DFT results

| crystal | symmetry | case | method | remark | result |
|---|---|---|---|---|---|
| NbC | Fm-3m, No. 225 | lattice fixed to that of HfC | LAK | - | density of states N(E) averaged over approximately E_F ± 0.2 eV 0.405 states/eV per atom; mean Fermi speed 7.670 10⁵ m/s |
| MnRuGe2Si2 | Cmce, No. 64 | - | GGA-PBE | - | volume 14.8 Å^3/atom |
| ordered SrHf0.5Ti0.5O3 | I4/m, No. 87 | - | GGA-PBEsol | doubtful | electron effective mass 0.77 m_e |
| WFe | Cmmm, No. 65 | (001)-plane biaxial strain: -3.6%, cell clamped out of plane | WC | - | magnetic moment per atom 0.00 μB per atom |
| Cu2GaInSe4 | I-4 | +2.4% biaxial strain in the (001) plane | GGA-PBEsol | - | volume 23.1 Å^3/atom |
| Co2Pt3Si10 | I4/mmm, No. 139 | +1.2% equibiaxial strain in (001) | GGA-PBEsol | - | density of states N(E) averaged over approximately E_F ± 0.4 eV 0.185 states/eV per atom; energy difference ΔE with respect to the unstrained lattice 2.076 meV atom⁻¹; half-trace of the in-plane stress tensor (compression negative) 1.843 GPa |
| CoAuAs2S2 | P2_1, No. 4 | -1.5% equibiaxial strain in (010) | GGA-PBE | - | density of states N(E) averaged over approximately E_F ± 0.4 eV 0.504 states/eV per atom; energy difference ΔE with respect to the unstrained lattice 4.698 meV atom⁻¹; half-trace of the in-plane stress tensor (compression negative) -3.002 GPa |
| MgZn2O3 | I-4m2, No. 119 | - | rigid-ion Morse (force field) | without LO-TO splitting | highest Γ-point phonon frequency 657 1/cm |